Relaxed structures from a DFT study of an N vacancy near the interface of Al2SiO5 on GaN(0001)

They can include metastable forms and reference structures, such as a clean host or a free molecule. Learned potentials proposed many of the starting structures, and made any amorphous part.

A periodic cell (Al30Ga75H4N74O76Si15, charge +3), relaxed in HSE06:
274
Lattice="11.4785 0 0 -0.4415 11.47 0 0.5053 -0.5656 23.5528" pbc="T T T"
Ga 3.664 7.542 0.024
N 1.058 10.116 0.037
N 3.616 0.908 0.07
N 0.496 1.66 0.083
N 2.724 3.953 0.094
N 8.085 5.53 0.052
N 10.348 7.82 0.075
N 9.43 10.851 0.07
Ga 8.505 0.705 0.492
Ga 5.418 1.453 0.507
Ga 7.587 3.7 0.511
Ga 5.914 9.821 0.541
Ga 10.691 2.986 0.631
Ga 4.5 4.457 0.627
Ga 1.453 5.28 0.644
Ga 9.902 5.982 0.616
Ga 6.788 6.843 0.635
Ga 2.861 10.552 0.614
Ga 2.269 2.177 0.703
N 4.907 6.357 0.692
Ga 0.636 8.328 0.68
Ga 8.975 9.064 0.69
Ga -0.286 11.363 0.707
N 8.509 0.668 2.478
N 5.434 1.402 2.498
N 7.628 3.719 2.51
N 5.883 9.836 2.523
N 2.316 2.166 2.631
N 10.712 2.964 2.584
N 4.535 4.412 2.636
N 1.48 5.284 2.598
N 9.874 6.017 2.574
N 6.843 6.798 2.626
N 0.639 8.3 2.61
N 8.992 9.086 2.617
N 2.816 10.558 2.576
N -0.3 11.349 2.63
Ga 4.974 6.292 2.655
Ga 6.76 0.154 3.161
Ga 3.674 0.901 3.2
Ga 0.544 1.679 3.235
Ga 8.937 2.449 3.168
Ga 5.88 3.183 3.161
Ga 2.773 3.966 3.21
Ga 11.18 4.74 3.209
Ga 8.102 5.486 3.176
Ga 10.311 7.801 3.221
Ga 7.21 8.581 3.198
Ga 9.39 10.884 3.206
Ga 1.895 7.012 3.345
Ga 4.158 9.358 3.301
Ga 1.045 10.095 3.253
N 3.788 7.45 3.527
N 6.757 0.173 5.129
N 8.93 2.462 5.131
N 5.87 3.207 5.139
N 8.072 5.495 5.149
N 3.634 0.976 5.166
N 0.527 1.691 5.186
N 2.721 3.998 5.174
N 11.155 4.733 5.16
N 10.229 7.83 5.173
N 7.155 8.617 5.16
N 4.087 9.524 5.247
N 0.99 10.127 5.202
N 9.374 10.9 5.159
N 1.719 7.054 5.273
Ga 3.462 7.758 5.625
Ga 11.571 -0.084 5.835
Ga 8.501 0.696 5.803
Ga 5.42 1.386 5.795
Ga 2.265 2.18 5.828
Ga 10.684 2.963 5.801
Ga 7.625 3.713 5.806
Ga 9.883 6.022 5.79
Ga 8.955 9.145 5.811
Ga 4.43 4.124 5.896
Ga 1.404 5.261 5.858
Ga 7.084 6.902 5.883
Ga 0.48 8.376 5.874
Ga 5.854 9.899 5.854
Ga 2.721 10.7 5.878
N 3.658 7.542 7.598
N 8.492 0.686 7.748
N 5.388 1.451 7.736
N 10.694 2.97 7.749
N 7.607 3.72 7.741
N 4.503 4.487 7.732
N 9.827 6.034 7.724
N 6.715 6.791 7.716
N 11.556 -0.091 7.791
N 2.301 2.198 7.786
N 1.427 5.257 7.778
N 0.542 8.365 7.806
N 8.923 9.091 7.754
N 5.846 9.87 7.779
N 2.728 10.622 7.819
Ga 8.068 5.5 8.349
Ga 6.727 0.194 8.39
Ga 3.642 0.924 8.434
Ga 0.516 1.689 8.419
Ga 8.944 2.456 8.405
Ga 5.849 3.221 8.403
Ga 2.718 3.986 8.438
Ga 11.138 4.747 8.387
Ga 4.925 6.288 8.361
Ga 1.886 7.061 8.355
Ga 10.258 7.819 8.398
Ga 7.16 8.603 8.418
Ga 4.072 9.316 8.386
Ga 9.345 10.873 8.437
Ga 0.963 10.141 8.489
N 6.71 0.214 10.306
N 5.809 3.257 10.323
N 11.148 4.75 10.319
N 8.057 5.536 10.251
N 4.922 6.253 10.31
N 1.884 7.059 10.288
N 10.276 7.805 10.323
N 7.134 8.557 10.336
N 4.065 9.28 10.332
N 3.642 0.912 10.386
N 0.502 1.683 10.377
N 8.942 2.482 10.359
N 2.721 3.986 10.378
N 9.296 10.861 10.393
N 0.941 10.161 10.476
Ga 2.285 2.181 10.92
Ga 7.593 3.783 10.887
Ga 9.814 6.033 10.879
Ga 6.696 6.763 10.902
Ga 0.56 8.313 10.94
Ga 5.822 9.872 10.933
Ga 8.441 0.706 10.997
Ga 5.405 1.458 10.96
Ga 10.696 2.999 10.993
Ga 4.486 4.503 11.033
Ga 1.416 5.306 10.953
Ga 8.903 9.032 11.029
Ga 2.782 10.57 11.028
Ga 11.461 -0.072 11.064
Ga 3.62 7.519 11.084
H 9.047 8.827 12.534
O 7.565 3.812 12.726
O 9.763 5.663 12.707
O 6.796 6.372 12.678
O 5.942 10.289 12.659
O 5.473 1.819 12.809
O 2.257 1.952 12.781
O 1.147 5.475 12.83
O 3.512 7.072 12.85
O 0.857 8.16 12.768
O 3.148 10.334 12.798
O 11.026 0.363 12.906
O 8.333 1.045 12.868
O 11.127 3.151 12.881
O 4.122 4.131 12.87
Al 7.126 2.25 13.442
Al 0.586 1.742 13.505
Al 11.123 4.831 13.483
Al 8.17 5.428 13.529
Al 3.878 2.183 13.604
Al 2.077 6.715 13.748
Al 9.467 0.136 13.94
Si 0.419 8.824 14.182
Si 6.367 10.032 14.16
O 8.053 10.071 14.151
Al 6.282 6.998 14.282
O 1.114 10.289 14.328
Si 2.699 10.702 14.263
Si 4.178 4.75 14.388
O 3.737 0.721 14.638
O 8.05 7.001 14.634
O 10.38 8.817 14.553
O 5.873 8.594 14.665
O 5.467 5.554 14.824
O 8.764 4.46 14.872
O 2.864 5.526 15.029
Al 8.723 8.593 14.984
O 7.142 2.31 15.123
O 3.928 3.239 15.084
O 1.114 7.601 15.086
O 6.359 -0.33 15.212
O 0.869 1.68 15.155
O 11.201 5.258 15.244
O 9.782 0.696 15.52
O 3.277 10.108 15.702
Si 9.784 4.742 16.013
Al 4.985 0.017 16.139
Al 11.538 6.777 16.428
Al 0.972 0.763 16.546
Si 6.67 2.441 16.601
O 8.541 9.089 16.595
O 5.184 1.706 16.795
Al 3.431 2.517 16.753
O 10.127 3.388 16.846
O 1.768 3.499 16.929
Al 2.722 5.098 16.855
O 9.711 6.114 16.923
O 0.674 10.521 16.888
Al 9.421 1.191 17.09
O 2.668 0.923 17.161
O 6.626 3.914 17.206
Al 2.536 10.535 17.309
O 1.449 6.202 17.393
O 3.889 6.701 17.48
O 11.132 8.116 17.483
O 7.732 1.628 17.622
Al 11.7 3.229 17.674
O 3.943 3.992 17.684
O 6.768 6.917 17.654
O 11.338 1.392 17.893
O 4.197 10.789 17.884
Si 0.341 9.4 18.039
Si 8.254 9.613 18.053
O 9.498 -0.321 18.239
Al 8.503 6.739 18.196
O 1.989 9.049 18.218
Si 5.309 6.987 18.271
O 6.777 10.134 18.286
Al 2.436 7.334 18.38
Al 5.492 4.081 18.484
O 8.639 8.33 18.995
Al 5.273 9.979 18.986
O 11.384 4.161 19.108
O 4.833 8.269 19.195
Al 10.813 0.188 19.301
O 8.844 5.313 19.273
O 5.359 5.663 19.308
O 11.277 10.205 19.287
O 9.262 2.591 19.429
Al 7.577 2.017 19.464
Si 9.851 4.137 19.65
O 6.089 2.933 19.663
O 2.234 6.938 19.999
O 7.742 0.601 20.532
O 5.502 10.198 20.832
O 10.728 0.956 20.921
Al 5.56 6.044 20.996
O 6.378 7.547 21.239
O 1.735 -0.359 21.336
O 1.473 2.566 21.334
O 10.24 3.848 21.267
O 2.449 4.693 21.297
O 9.488 7.19 21.347
O 3.008 9.186 21.282
O 7.733 2.847 21.366
Al 4.672 8.632 21.425
O 8.125 9.789 21.356
Al 9.397 2.18 21.478
O 4.596 2.31 21.469
O 0.479 6.035 21.479
Si 2.333 6.312 21.461
O 0.347 8.597 21.451
Si 6.925 10.83 21.474
Si 6.098 3.019 21.596
Al 0.539 4.179 21.588
O 4.066 6.775 21.604
Al 8.02 8.084 21.598
Al 0.84 1.01 21.782
Al 3.126 3.148 21.796
O 5.834 4.603 21.791
Si 1.579 9.617 21.81
Si 10.971 7.293 21.881
H 4.083 0.379 22.603
H 8.623 4.976 22.586
H 9.926 10.224 22.604
N 7.228 -0.385 23.265
N 9.468 1.908 23.396
N 2.318 6.505 23.354
N 4.691 8.796 23.416
N 6.305 2.668 23.466
N 11.728 4.162 23.525
N 7.782 8.008 23.537

A periodic cell (Al30Ga75H4N74O76Si15, charge +2, net moment 1 μB), relaxed in HSE06:
274
Lattice="11.4785 0 0 -0.4415 11.47 0 0.5053 -0.5656 23.5528" pbc="T T T"
N 8.103 5.536 0.044
N 7.271 8.6 0
N 3.606 0.93 0.056
N 0.489 1.668 0.066
N 2.706 3.958 0.096
N 10.315 7.841 0.066
N 1.029 10.138 0.051
N 9.412 10.871 0.075
Ga 8.493 0.73 0.483
Ga 5.411 1.471 0.498
Ga 7.585 3.718 0.527
Ga 3.601 7.59 0.512
Ga 10.706 3.004 0.646
Ga 4.499 4.446 0.594
Ga 1.447 5.302 0.644
Ga 9.899 6.002 0.62
N 4.966 6.292 0.551
Ga 6.784 6.841 0.584
Ga 5.906 9.841 0.561
Ga 2.834 10.582 0.621
Ga 2.256 2.189 0.706
Ga 0.604 8.341 0.674
Ga 8.963 9.085 0.706
Ga -0.307 11.384 0.715
N 8.491 0.692 2.474
N 5.42 1.435 2.49
N 7.612 3.743 2.512
N 5.872 9.876 2.532
N 2.3 2.196 2.633
N 10.705 2.983 2.595
N 4.506 4.439 2.623
N 1.447 5.302 2.599
N 9.845 6.037 2.576
Ga 4.96 6.304 2.555
N 6.81 6.83 2.61
N 3.575 7.631 2.584
N 0.567 8.339 2.606
N 8.963 9.108 2.629
N 2.774 10.633 2.577
N -0.327 11.38 2.636
Ga 6.741 0.185 3.166
Ga 3.662 0.938 3.202
Ga 0.537 1.7 3.249
Ga 8.926 2.47 3.167
Ga 5.86 3.216 3.167
Ga 2.75 3.995 3.216
Ga 11.16 4.766 3.213
Ga 8.07 5.515 3.184
Ga 1.884 7.07 3.249
Ga 10.279 7.821 3.227
Ga 7.183 8.603 3.208
Ga 4.101 9.365 3.19
Ga 1.018 10.121 3.242
Ga 9.369 10.903 3.214
N 6.736 0.179 5.134
N 8.932 2.466 5.129
N 5.856 3.232 5.137
N 3.646 0.94 5.166
N 0.544 1.697 5.197
N 2.745 3.999 5.177
N 11.155 4.76 5.163
N 8.051 5.516 5.151
N 1.88 7.057 5.199
N 10.271 7.828 5.179
N 7.16 8.6 5.167
N 4.096 9.36 5.161
N 1.001 10.123 5.192
N 9.374 10.893 5.166
Ga 11.58 -0.087 5.836
Ga 8.497 0.694 5.799
Ga 5.41 1.43 5.795
Ga 2.303 2.191 5.828
Ga 10.693 2.976 5.793
Ga 7.62 3.726 5.79
Ga 4.487 4.355 5.836
Ga 1.428 5.271 5.824
Ga 9.847 6.037 5.789
Ga 6.859 6.842 5.828
Ga 0.542 8.358 5.842
Ga 8.951 9.117 5.809
Ga 5.848 9.88 5.818
Ga 2.752 10.643 5.839
Ga 3.543 7.684 5.869
N 8.499 0.688 7.744
N 5.387 1.462 7.734
N 10.698 2.977 7.738
N 7.606 3.731 7.73
N 4.506 4.513 7.735
N 9.83 6.041 7.723
N 6.704 6.8 7.728
N 11.57 -0.096 7.794
N 2.308 2.205 7.785
N 1.433 5.278 7.756
N 3.645 7.568 7.761
N 0.566 8.36 7.785
N 8.93 9.094 7.754
N 5.83 9.873 7.759
N 2.75 10.616 7.794
Ga 8.063 5.52 8.33
Ga 6.725 0.202 8.368
Ga 3.643 0.926 8.426
Ga 0.521 1.695 8.403
Ga 8.944 2.468 8.388
Ga 5.839 3.237 8.385
Ga 2.735 4.002 8.414
Ga 11.146 4.755 8.371
Ga 4.944 6.283 8.415
Ga 1.868 7.057 8.416
Ga 10.272 7.825 8.38
Ga 7.159 8.601 8.393
Ga 9.352 10.873 8.433
Ga 4.078 9.35 8.46
Ga 0.987 10.14 8.488
N 8.066 5.547 10.24
N 6.71 0.226 10.284
N 8.945 2.49 10.339
N 5.81 3.266 10.313
N 11.159 4.754 10.308
N 1.885 7.06 10.331
N 10.301 7.812 10.308
N 7.138 8.571 10.321
N 3.637 0.919 10.382
N 0.5 1.691 10.358
N 2.733 4.007 10.361
N 4.933 6.262 10.354
N 4.068 9.303 10.396
N 9.305 10.862 10.397
N 0.971 10.17 10.491
Ga 2.281 2.204 10.893
Ga 7.595 3.79 10.866
Ga 9.826 6.039 10.862
Ga 6.713 6.777 10.901
Ga 5.841 9.889 10.933
Ga 8.441 0.715 10.977
Ga 5.401 1.466 10.952
Ga 10.696 3.004 10.982
Ga 4.494 4.508 11.044
Ga 1.422 5.301 10.965
Ga 0.57 8.326 10.967
Ga 8.912 9.027 11.013
Ga 11.477 -0.063 11.055
Ga 3.628 7.524 11.119
Ga 2.803 10.6 11.12
H 9.054 8.707 12.502
O 5.986 10.351 12.642
O 2.224 2.078 12.747
O 7.558 3.82 12.705
O 9.775 5.662 12.694
O 6.823 6.392 12.677
O 8.343 1.074 12.839
O 5.45 1.82 12.803
O 1.153 5.465 12.845
O 0.918 8.185 12.78
O 11.065 0.368 12.896
O 11.1 3.153 12.875
O 4.146 4.158 12.889
O 3.529 7.075 12.883
O 3.269 10.482 12.885
Al 7.111 2.254 13.421
Al 0.599 1.766 13.508
Al 11.123 4.825 13.482
Al 8.179 5.429 13.502
Al 3.857 2.24 13.594
Al 2.108 6.672 13.779
Al 9.49 0.165 13.902
O 8.115 10.078 14.042
Si 6.432 10.062 14.126
Si 0.517 8.829 14.213
Al 6.342 7.033 14.283
Si 4.244 4.771 14.415
O 1.304 10.217 14.443
Si 2.835 10.818 14.379
O 10.465 8.902 14.528
O 8.116 7.03 14.602
O 5.915 8.63 14.628
O 3.448 0.915 14.669
O 5.516 5.607 14.83
O 8.727 4.471 14.867
Al 8.805 8.625 14.889
O 2.897 5.493 15.045
O 7.128 2.337 15.096
O 4.072 3.261 15.109
O 1.121 7.543 15.096
O 6.467 -0.319 15.213
O 0.75 1.671 15.174
O 11.178 5.228 15.251
O 9.707 0.71 15.49
O 3.513 10.281 15.828
Si 9.751 4.733 16.006
Al 11.546 6.74 16.446
O 8.532 9.16 16.475
Al 5.534 -0.34 16.645
Al 0.998 0.772 16.56
Si 6.655 2.406 16.576
Al 3.541 2.367 16.675
O 5.269 1.515 16.837
O 10.077 3.344 16.819
O 1.734 3.471 16.866
Al 2.717 5.007 16.881
O 9.693 6.094 16.93
O 0.711 10.53 16.884
Al 9.454 1.333 17.028
O 6.547 3.872 17.18
O 2.632 0.943 17.277
O 1.444 6.154 17.409
Al 2.59 10.61 17.364
O 3.867 6.576 17.492
O 11.12 8.111 17.456
O 7.754 1.639 17.584
Al 11.689 3.217 17.633
O 6.741 6.8 17.571
O 3.917 3.844 17.711
O 11.28 1.375 17.872
Si 8.124 9.688 17.891
O 6.528 10.171 17.886
Si 0.36 9.391 18.002
O 9.375 -0.31 18.227
Al 8.444 6.745 18.169
Si 5.305 6.879 18.247
O 1.999 9.021 18.181
O 4.151 10.769 18.19
Al 2.44 7.295 18.39
Al 5.465 4.01 18.506
O 8.405 8.412 18.876
O 11.338 4.158 19.05
O 4.89 8.188 19.109
Al 5.309 9.885 19.129
O 11.24 10.192 19.235
Al 10.738 0.148 19.261
O 8.822 5.334 19.264
O 5.362 5.596 19.328
Al 7.571 1.896 19.448
O 9.228 2.594 19.432
Si 9.82 4.142 19.616
O 6.149 2.905 19.674
O 2.226 6.933 20.02
O 7.378 0.323 20.211
O 10.7 0.933 20.901
O 5.464 10 20.938
Al 5.602 5.998 21.037
O 10.223 3.878 21.246
O 1.759 -0.362 21.32
O 1.436 2.579 21.326
O 2.411 4.711 21.328
O 9.468 7.246 21.303
O 6.383 7.521 21.277
O 7.727 2.423 21.366
O 2.987 9.097 21.362
O 8.12 9.812 21.359
Al 9.476 2.221 21.512
O 4.593 2.431 21.454
O 0.446 6.06 21.489
Si 2.417 6.342 21.498
O 0.304 8.637 21.455
Si 6.857 10.784 21.457
Si 6.159 2.984 21.553
Al 0.531 4.232 21.604
O 4.095 6.704 21.608
Al 7.997 8.104 21.633
Al 4.635 8.496 21.616
O 6.227 4.587 21.687
Al 0.838 1 21.757
Al 3.084 3.164 21.801
Si 1.564 9.611 21.827
Si 10.948 7.313 21.868
H 4.062 0.391 22.59
H 8.625 4.991 22.578
H 9.912 10.231 22.611
N 7.213 -0.361 23.24
N 9.493 1.939 23.417
N 6.315 2.673 23.449
N 2.33 6.532 23.386
N 11.721 4.179 23.529
N 4.668 8.78 23.514

A periodic cell (Al30Ga75H4N74O76Si15, charge +1), relaxed in HSE06:
274
Lattice="11.4785 0 0 -0.4415 11.47 0 0.5053 -0.5656 23.5528" pbc="T T T"
N 8.102 5.536 0.047
N 7.268 8.601 0.006
N 3.604 0.93 0.061
N 0.487 1.666 0.071
N 2.702 3.956 0.097
N 10.312 7.84 0.071
N 1.027 10.137 0.057
N 9.409 10.869 0.082
Ga 8.49 0.728 0.494
Ga 5.409 1.474 0.509
Ga 7.582 3.721 0.541
N 4.964 6.29 0.542
Ga 3.599 7.589 0.531
Ga 4.496 4.446 0.603
Ga 9.895 6.002 0.634
Ga 6.78 6.84 0.595
Ga 5.901 9.839 0.575
Ga 2.834 10.581 0.635
Ga 2.254 2.19 0.719
Ga 10.705 3.003 0.658
Ga 1.445 5.301 0.656
Ga 0.603 8.338 0.684
Ga 8.959 9.083 0.721
Ga -0.31 11.383 0.728
N 8.489 0.692 2.478
N 5.419 1.439 2.494
N 7.609 3.744 2.516
N 5.87 9.876 2.536
N 2.301 2.197 2.64
N 10.704 2.983 2.601
N 4.503 4.437 2.613
N 1.445 5.301 2.603
N 9.839 6.037 2.583
Ga 4.958 6.302 2.573
N 6.807 6.83 2.603
N 3.572 7.63 2.576
N 0.568 8.336 2.611
N 8.96 9.104 2.638
N 2.775 10.63 2.584
N -0.329 11.379 2.644
Ga 6.737 0.186 3.178
Ga 3.662 0.936 3.216
Ga 8.922 2.471 3.177
Ga 5.856 3.221 3.19
Ga 2.752 3.998 3.239
Ga 11.157 4.768 3.227
Ga 8.061 5.519 3.207
Ga 10.28 7.819 3.243
Ga 7.177 8.598 3.233
Ga 4.101 9.358 3.213
Ga 9.366 10.9 3.229
Ga 0.538 1.7 3.264
Ga 1.888 7.068 3.27
Ga 1.018 10.118 3.254
N 6.728 0.19 5.139
N 8.931 2.467 5.134
N 5.838 3.262 5.147
N 3.646 0.928 5.172
N 0.553 1.701 5.207
N 2.769 4.015 5.189
N 11.144 4.766 5.171
N 8.021 5.532 5.161
N 1.911 7.055 5.209
N 10.283 7.828 5.187
N 7.145 8.575 5.18
N 4.098 9.326 5.17
N 1.004 10.119 5.197
N 9.369 10.884 5.175
Ga 11.583 -0.09 5.838
Ga 8.493 0.692 5.801
Ga 5.4 1.467 5.795
Ga 2.329 2.212 5.828
Ga 10.694 2.979 5.795
Ga 7.609 3.736 5.785
Ga 4.537 4.576 5.79
Ga 1.432 5.274 5.819
Ga 9.811 6.044 5.791
Ga 6.643 6.783 5.787
Ga 3.704 7.526 5.82
Ga 0.575 8.343 5.844
Ga 8.93 9.09 5.81
Ga 5.844 9.876 5.812
Ga 2.768 10.61 5.839
N 8.499 0.69 7.747
N 5.388 1.465 7.736
N 10.698 2.977 7.741
N 7.606 3.734 7.73
N 4.509 4.524 7.738
N 9.828 6.041 7.727
N 6.697 6.8 7.734
N 11.571 -0.096 7.798
N 2.31 2.206 7.787
N 1.433 5.279 7.757
N 3.654 7.562 7.76
N 0.57 8.359 7.789
N 8.931 9.093 7.757
N 5.831 9.874 7.759
N 2.753 10.615 7.796
Ga 8.05 5.534 8.315
Ga 6.722 0.2 8.36
Ga 3.645 0.925 8.415
Ga 0.525 1.697 8.396
Ga 8.94 2.473 8.381
Ga 5.827 3.25 8.366
Ga 2.751 4.007 8.394
Ga 11.148 4.76 8.362
Ga 4.946 6.285 8.432
Ga 1.889 7.061 8.399
Ga 10.276 7.825 8.373
Ga 7.156 8.586 8.376
Ga 4.076 9.333 8.442
Ga 9.351 10.87 8.426
Ga 0.992 10.139 8.481
N 8.067 5.549 10.237
N 6.711 0.227 10.283
N 8.947 2.492 10.338
N 5.812 3.267 10.307
N 11.161 4.755 10.307
N 1.89 7.061 10.328
N 10.304 7.812 10.307
N 7.141 8.572 10.316
N 3.638 0.922 10.378
N 0.502 1.692 10.357
N 2.735 4.006 10.356
N 4.935 6.264 10.376
N 4.069 9.304 10.392
N 9.306 10.862 10.396
N 0.974 10.17 10.491
Ga 5.402 1.47 10.939
Ga 2.284 2.207 10.883
Ga 7.594 3.793 10.853
Ga 1.427 5.303 10.949
Ga 9.826 6.038 10.851
Ga 6.716 6.78 10.897
Ga 5.843 9.888 10.92
Ga 11.479 -0.063 11.045
Ga 8.442 0.717 10.966
Ga 10.698 3.005 10.972
Ga 4.495 4.506 11.034
Ga 0.576 8.325 10.957
Ga 8.912 9.025 11.005
Ga 3.631 7.527 11.118
Ga 2.808 10.602 11.108
H 9.051 8.707 12.497
O 5.979 10.334 12.639
O 2.227 2.078 12.745
O 7.561 3.822 12.699
O 9.78 5.662 12.692
O 6.832 6.398 12.679
O 8.34 1.076 12.835
O 5.449 1.821 12.799
O 1.16 5.469 12.839
O 0.926 8.189 12.78
O 11.065 0.369 12.893
O 11.102 3.154 12.875
O 4.147 4.161 12.889
O 3.534 7.09 12.892
O 3.268 10.511 12.883
Al 7.109 2.257 13.412
Al 0.601 1.766 13.5
Al 11.132 4.828 13.469
Al 8.182 5.429 13.493
Al 3.859 2.248 13.587
Al 2.107 6.68 13.771
Al 9.49 0.172 13.893
O 8.116 10.085 14.034
Si 6.433 10.062 14.121
Si 0.522 8.835 14.209
Al 6.351 7.036 14.282
Si 4.245 4.779 14.41
O 1.311 10.221 14.447
Si 2.838 10.832 14.379
O 10.47 8.916 14.524
O 8.126 7.036 14.603
O 5.928 8.632 14.642
O 3.45 0.931 14.681
O 5.515 5.616 14.831
O 8.711 4.479 14.872
Al 8.81 8.634 14.876
O 2.896 5.496 15.043
O 7.125 2.339 15.089
O 4.078 3.268 15.107
O 1.119 7.545 15.095
O 6.466 -0.317 15.207
O 0.75 1.663 15.169
O 11.174 5.228 15.243
O 9.702 0.713 15.485
O 3.518 10.289 15.827
Si 9.748 4.735 15.998
Al 11.548 6.74 16.441
O 8.543 9.176 16.463
Al 5.543 -0.345 16.645
Al 1.002 0.771 16.558
Si 6.655 2.405 16.57
Al 3.549 2.357 16.659
O 5.271 1.51 16.834
O 10.075 3.342 16.807
O 1.729 3.471 16.855
Al 2.717 5.001 16.874
O 9.697 6.091 16.931
O 0.716 10.53 16.884
Al 9.454 1.339 17.022
O 6.542 3.869 17.177
O 2.634 0.943 17.279
O 1.445 6.152 17.405
Al 2.595 10.611 17.365
O 3.868 6.569 17.494
O 11.124 8.11 17.454
O 7.753 1.637 17.577
Al 11.687 3.217 17.623
O 6.743 6.792 17.572
O 3.914 3.834 17.707
O 11.28 1.375 17.867
Si 8.128 9.69 17.881
O 6.529 10.168 17.875
Si 0.364 9.39 18.001
O 9.374 -0.307 18.228
Al 8.446 6.74 18.169
Si 5.307 6.874 18.248
O 2.003 9.018 18.18
O 4.156 10.768 18.192
Al 2.44 7.29 18.391
Al 5.462 4.003 18.506
O 8.41 8.412 18.86
O 11.333 4.155 19.039
O 4.896 8.189 19.098
Al 5.318 9.886 19.132
O 11.241 10.193 19.231
Al 10.738 0.15 19.26
O 8.824 5.33 19.263
O 5.36 5.591 19.33
Al 7.568 1.885 19.448
O 9.225 2.588 19.422
Si 9.819 4.134 19.613
O 6.15 2.898 19.669
O 2.219 6.927 20.02
O 7.35 0.305 20.195
O 10.699 0.931 20.902
O 5.455 9.991 20.943
Al 5.607 5.993 21.043
O 10.223 3.87 21.241
O 1.756 -0.366 21.323
O 1.432 2.576 21.33
O 2.403 4.71 21.329
O 9.463 7.252 21.306
O 6.383 7.519 21.277
O 7.726 2.396 21.359
O 2.979 9.086 21.365
O 8.112 9.811 21.354
Al 9.476 2.216 21.525
O 4.593 2.446 21.45
O 0.435 6.058 21.49
Si 2.417 6.342 21.501
O 0.299 8.636 21.46
Si 6.847 10.781 21.459
Si 6.164 2.982 21.559
Al 0.527 4.233 21.619
O 4.095 6.698 21.598
Al 4.63 8.491 21.627
O 6.261 4.585 21.671
Al 7.992 8.104 21.651
Al 0.837 0.997 21.765
Al 3.079 3.165 21.808
Si 1.56 9.608 21.836
Si 10.942 7.313 21.876
H 4.058 0.388 22.596
H 8.621 4.991 22.582
H 9.911 10.227 22.617
N 7.209 -0.36 23.239
N 9.491 1.939 23.423
N 6.314 2.675 23.444
N 2.329 6.532 23.383
N 11.718 4.178 23.535
N 4.665 8.778 23.517
